Calculated properties

Calculations on the W_Hf defect in HZO (HfZrO4) (Pc, no. 7) (net spin 2 μB at charge 0 and 3 μB at charge -1) with hybrid DFT (HSE06) (remark: such values missed their lab check) yield a Franck–Condon relaxation energy in charge state 0 after a vertical transition from charge state -1 of 1.39 eV, a dimensionless Huang–Rhys coupling constant S for the defect relaxing in charge state 0 from its charge -1 geometry of 44, an effective phonon energy ħΩ in charge state 0, along the 0/-1 configuration coordinate of 27 meV and an effective phonon energy ħΩ in charge state -1, along the 0/-1 configuration coordinate of 21 meV.
Calculations on the Ni_Al defect in wurtzite aluminum nitride (net spin 3 μB at charge 0 and 2 μB at charge -1) with hybrid DFT (HSE06) (remark: such values missed their lab check) yield a Franck–Condon relaxation energy in charge state 0 after a vertical transition from charge state -1 of 0.66 eV, a dimensionless Huang–Rhys coupling constant S for the defect relaxing in charge state 0 from its charge -1 geometry of 8.0, an effective phonon energy ħΩ in charge state 0, along the 0/-1 configuration coordinate of 74 meV, a Franck–Condon relaxation energy in charge state -1 after a vertical transition from charge state 0 of 0.68 eV, a dimensionless Huang–Rhys coupling constant S for the defect relaxing in charge state -1 from its charge 0 geometry of 8.4 and an effective phonon energy ħΩ in charge state -1, along the 0/-1 configuration coordinate of 73 meV.
With hybrid DFT (HSE06), we obtain for the v_Si defect in 4H-silicon carbide (P6_3mc, no. 186) (on the quasi-cubic site of Si, net spin 3 μB at charge -1 and 2 μB at charge -2, in a metastable form at charge -1) (remark: such values missed their lab check) a Franck–Condon relaxation energy in charge state -1 after a vertical transition from charge state -2 of 0.34 eV, a dimensionless Huang–Rhys coupling constant S for the defect relaxing in charge state -1 from its charge -2 geometry of 4.7, an effective phonon energy ħΩ in charge state -1, along the -1/-2 configuration coordinate of 63 meV, a Franck–Condon relaxation energy in charge state -2 after a vertical transition from charge state -1 of 0.31 eV, a dimensionless Huang–Rhys coupling constant S for the defect relaxing in charge state -2 from its charge -1 geometry of 4.2 and an effective phonon energy ħΩ in charge state -2, along the -1/-2 configuration coordinate of 66 meV.
Calculations on a v_Ge-B_Si pair in zinc-blende SiGe (an ordered alloy, net spin 1 μB at charge 0 and 0 μB at charge -1) with DD-r²SCAN (remark: the same atoms are lower as another defect; the spin is unsure; a lower electronic state was found; such values missed their lab check) yield a Franck–Condon relaxation energy in charge state 0 after a vertical transition from charge state -1 of 0.25 eV, a dimensionless Huang–Rhys coupling constant S for the defect relaxing in charge state 0 from its charge -1 geometry of 19, an effective phonon energy ħΩ in charge state 0, along the 0/-1 configuration coordinate of 13 meV, a Franck–Condon relaxation energy in charge state -1 after a vertical transition from charge state 0 of 0.31 eV, a dimensionless Huang–Rhys coupling constant S for the defect relaxing in charge state -1 from its charge 0 geometry of 22 and an effective phonon energy ħΩ in charge state -1, along the 0/-1 configuration coordinate of 14 meV.
Calculations on the Co_Hf defect in monoclinic hafnium oxide (net spin 4 μB at charge +1 and 5 μB at charge 0, in a metastable form at charge +1) with hybrid DFT (HSE06) (remark: the same atoms are lower as another defect; may be a broken-symmetry spin state; from an extrapolated curve; such values missed their lab check) yield a Franck–Condon relaxation energy in charge state +1 after a vertical transition from charge state 0 of 0.93 eV and a dimensionless Huang–Rhys coupling constant S for the defect relaxing in charge state +1 from its charge 0 geometry of 30.
With hybrid DFT (HSE06), we obtain for the v_Ga defect in monoclinic gallium oxide (on the Ga site with 4 O neighbours at a mean 1.84 Å, net spin 2 μB at charge +1 and 1 μB at charge 0) (remark: the same atoms are lower as another defect; one charge is never the lowest (negative U); such values missed their lab check) a Franck–Condon relaxation energy in charge state +1 after a vertical transition from charge state 0 of 1.31 eV, a dimensionless Huang–Rhys coupling constant S for the defect relaxing in charge state +1 from its charge 0 geometry of 37, an effective phonon energy ħΩ in charge state +1, along the +1/0 configuration coordinate of 30 meV, a Franck–Condon relaxation energy in charge state 0 after a vertical transition from charge state +1 of 1.37 eV, a dimensionless Huang–Rhys coupling constant S for the defect relaxing in charge state 0 from its charge +1 geometry of 37 and an effective phonon energy ħΩ in charge state 0, along the +1/0 configuration coordinate of 32 meV.
With DD-r²SCAN, we obtain for the H_i defect in hexagonal lanthanum oxide (net spin 0 μB at charge +1 and 1 μB at charge 0) (remark: one charge is never the lowest (negative U); from an extrapolated curve; such values missed their lab check) a Franck–Condon relaxation energy in charge state 0 after a vertical transition from charge state +1 of 0.84 eV and a dimensionless Huang–Rhys coupling constant S for the defect relaxing in charge state 0 from its charge +1 geometry of 25.
With hybrid DFT (HSE06), we obtain for the Os_Al defect in α-alumina (net spin 1 μB at charge 0 and 0 μB at charge -1) (remark: such values missed their lab check) a Franck–Condon relaxation energy in charge state 0 after a vertical transition from charge state -1 of 1.14 eV, a dimensionless Huang–Rhys coupling constant S for the defect relaxing in charge state 0 from its charge -1 geometry of 15, an effective phonon energy ħΩ in charge state 0, along the 0/-1 configuration coordinate of 64 meV, a Franck–Condon relaxation energy in charge state -1 after a vertical transition from charge state 0 of 1.10 eV, a dimensionless Huang–Rhys coupling constant S for the defect relaxing in charge state -1 from its charge 0 geometry of 15 and an effective phonon energy ħΩ in charge state -1, along the 0/-1 configuration coordinate of 62 meV.
Calculations on technetium replacing gallium in gallium nitride (GaN) (μ_tot(q = +1) = 1 μB, μ_tot(q = 0) = 0 μB) with HISS (remark: such values missed their lab check) yield a Franck–Condon relaxation energy in charge state +1 after a vertical transition from charge state 0 of 0.57 eV, a dimensionless Huang–Rhys coupling constant S for the defect relaxing in charge state +1 from its charge 0 geometry of 8.9, an effective phonon energy ħΩ in charge state +1, along the +1/0 configuration coordinate of 58 meV, a Franck–Condon relaxation energy in charge state 0 after a vertical transition from charge state +1 of 0.56 eV, a dimensionless Huang–Rhys coupling constant S for the defect relaxing in charge state 0 from its charge +1 geometry of 9.0 and an effective phonon energy ħΩ in charge state 0, along the +1/0 configuration coordinate of 57 meV.
With hybrid DFT (HSE06), we obtain for a v_Si-As_Si pair in diamond cubic silicon (net spin 1 μB at charge 0 and 0 μB at charge -1) (remark: the spin is unsure; such values missed their lab check) a Franck–Condon relaxation energy in charge state 0 after a vertical transition from charge state -1 of 0.30 eV, a dimensionless Huang–Rhys coupling constant S for the defect relaxing in charge state 0 from its charge -1 geometry of 18, an effective phonon energy ħΩ in charge state 0, along the 0/-1 configuration coordinate of 16 meV, a Franck–Condon relaxation energy in charge state -1 after a vertical transition from charge state 0 of 0.27 eV, a dimensionless Huang–Rhys coupling constant S for the defect relaxing in charge state -1 from its charge 0 geometry of 17 and an effective phonon energy ħΩ in charge state -1, along the 0/-1 configuration coordinate of 16 meV.
Calculations on Sb on Ge's site next to a vacancy of Ge in diamond-cubic Ge (Fd-3m) (net spin 1 μB at charge 0 and 2 μB at charge -1) with HISS (remark: the spin is unsure; such values missed their lab check) yield a Franck–Condon relaxation energy in charge state 0 after a vertical transition from charge state -1 of 0.09 eV, a dimensionless Huang–Rhys coupling constant S for the defect relaxing in charge state 0 from its charge -1 geometry of 12, an effective phonon energy ħΩ in charge state 0, along the 0/-1 configuration coordinate of 8 meV, a Franck–Condon relaxation energy in charge state -1 after a vertical transition from charge state 0 of 0.12 eV, a dimensionless Huang–Rhys coupling constant S for the defect relaxing in charge state -1 from its charge 0 geometry of 15 and an effective phonon energy ħΩ in charge state -1, along the 0/-1 configuration coordinate of 8 meV.
With DD-r²SCAN, we obtain for P on O's site in alpha-quartz SiO2 (P3221) (net spin 0 μB at charge +5 and 1 μB at charge +4) (remark: it has rearranged away from the named sites; an unsure charge correction; such values missed their lab check) a Franck–Condon relaxation energy in charge state +5 after a vertical transition from charge state +4 of 1.90 eV and a Franck–Condon relaxation energy in charge state +4 after a vertical transition from charge state +5 of 3.28 eV.
Calculations on the Re_Zr defect in monoclinic zirconia (net spin 2 μB at charge +1 and 3 μB at charge 0) with hybrid DFT (HSE06) (remark: a lower electronic state was found; such values missed their lab check) yield a Franck–Condon relaxation energy in charge state +1 after a vertical transition from charge state 0 of 1.39 eV, a dimensionless Huang–Rhys coupling constant S for the defect relaxing in charge state +1 from its charge 0 geometry of 36, an effective phonon energy ħΩ in charge state +1, along the +1/0 configuration coordinate of 34 meV, a Franck–Condon relaxation energy in charge state 0 after a vertical transition from charge state +1 of 1.66 eV, a dimensionless Huang–Rhys coupling constant S for the defect relaxing in charge state 0 from its charge +1 geometry of 60 and an effective phonon energy ħΩ in charge state 0, along the +1/0 configuration coordinate of 25 meV.
With hybrid DFT (HSE06), we obtain for the Sb_Si defect in beta-silicon nitride (net spin 1 μB at charge 0 and 0 μB at charge -1, in a metastable form at charge 0) (remark: it has rearranged away from the named sites; one charge is never the lowest (negative U); such values missed their lab check) a Franck–Condon relaxation energy in charge state 0 after a vertical transition from charge state -1 of 0.88 eV, a dimensionless Huang–Rhys coupling constant S for the defect relaxing in charge state 0 from its charge -1 geometry of 12, an effective phonon energy ħΩ in charge state 0, along the 0/-1 configuration coordinate of 66 meV, a Franck–Condon relaxation energy in charge state -1 after a vertical transition from charge state 0 of 0.96 eV, a dimensionless Huang–Rhys coupling constant S for the defect relaxing in charge state -1 from its charge 0 geometry of 12 and an effective phonon energy ħΩ in charge state -1, along the 0/-1 configuration coordinate of 74 meV.
With hybrid DFT (HSE06), we obtain for the v_In defect in bixbyite indium oxide (Ia-3, no. 206) (on the In site with 6 O neighbours at a mean 2.19 Å, net spin 3 μB at charge +2 and 2 μB at charge +1) (remark: the same atoms are lower as another defect; the spin is unsure; such values missed their lab check) a Franck–Condon relaxation energy in charge state +2 after a vertical transition from charge state +1 of 0.88 eV, a dimensionless Huang–Rhys coupling constant S for the defect relaxing in charge state +2 from its charge +1 geometry of 28, an effective phonon energy ħΩ in charge state +2, along the +2/+1 configuration coordinate of 27 meV, a Franck–Condon relaxation energy in charge state +1 after a vertical transition from charge state +2 of 1.09 eV, a dimensionless Huang–Rhys coupling constant S for the defect relaxing in charge state +1 from its charge +2 geometry of 31 and an effective phonon energy ħΩ in charge state +1, along the +2/+1 configuration coordinate of 31 meV.
With HISS, we obtain for K on Zn's site in wurtzite ZnO (P63mc) (net spin 1 μB at charge 0 and 0 μB at charge -1) (remark: such values missed their lab check) a Franck–Condon relaxation energy in charge state 0 after a vertical transition from charge state -1 of 0.90 eV, a dimensionless Huang–Rhys coupling constant S for the defect relaxing in charge state 0 from its charge -1 geometry of 33, an effective phonon energy ħΩ in charge state 0, along the 0/-1 configuration coordinate of 23 meV, a Franck–Condon relaxation energy in charge state -1 after a vertical transition from charge state 0 of 1.12 eV, a dimensionless Huang–Rhys coupling constant S for the defect relaxing in charge state -1 from its charge 0 geometry of 34 and an effective phonon energy ħΩ in charge state -1, along the 0/-1 configuration coordinate of 30 meV.
Calculations on a v_O-Al_Zn pair in IGZO (InGaZnO4) (P2/m, no. 10) (with its cations ordered, on the O site with 3 In + 1 Zn neighbours at a mean 2.12 Å, net spin 1 μB at charge +2 and 0 μB at charge +1, in a metastable form at charge +1) with HISS (remark: one charge is never the lowest (negative U); the pair isn't bound at some charges; such values missed their lab check) yield a Franck–Condon relaxation energy in charge state +2 after a vertical transition from charge state +1 of 1.11 eV, a dimensionless Huang–Rhys coupling constant S for the defect relaxing in charge state +2 from its charge +1 geometry of 43, an effective phonon energy ħΩ in charge state +2, along the +2/+1 configuration coordinate of 22 meV, a Franck–Condon relaxation energy in charge state +1 after a vertical transition from charge state +2 of 0.88 eV, a dimensionless Huang–Rhys coupling constant S for the defect relaxing in charge state +1 from its charge +2 geometry of 31 and an effective phonon energy ħΩ in charge state +1, along the +2/+1 configuration coordinate of 22 meV.
With DD-r²SCAN, we obtain for the v_N defect in disilicon dinitride oxide (Si2N2O) (Cmc2_1, no. 36) (net spin 1 μB at charge 0 and 0 μB at charge -1) (remark: the same atoms are lower as another defect; such values missed their lab check) a Franck–Condon relaxation energy in charge state 0 after a vertical transition from charge state -1 of 1.32 eV, a dimensionless Huang–Rhys coupling constant S for the defect relaxing in charge state 0 from its charge -1 geometry of 27, an effective phonon energy ħΩ in charge state 0, along the 0/-1 configuration coordinate of 43 meV, a Franck–Condon relaxation energy in charge state -1 after a vertical transition from charge state 0 of 1.41 eV, a dimensionless Huang–Rhys coupling constant S for the defect relaxing in charge state -1 from its charge 0 geometry of 25 and an effective phonon energy ħΩ in charge state -1, along the 0/-1 configuration coordinate of 51 meV.
With DD-r²SCAN, we obtain for the v_B defect in cubic boron arsenide (F-43m, no. 216) (net spin 1 μB at charge -2 and 0 μB at charge -3) (remark: such values missed their lab check) a Franck–Condon relaxation energy in charge state -2 after a vertical transition from charge state -3 of 0.11 eV, a dimensionless Huang–Rhys coupling constant S for the defect relaxing in charge state -2 from its charge -3 geometry of 4.7, an effective phonon energy ħΩ in charge state -2, along the -2/-3 configuration coordinate of 23 meV, a Franck–Condon relaxation energy in charge state -3 after a vertical transition from charge state -2 of 0.13 eV, a dimensionless Huang–Rhys coupling constant S for the defect relaxing in charge state -3 from its charge -2 geometry of 5.4 and an effective phonon energy ħΩ in charge state -3, along the -2/-3 configuration coordinate of 23 meV.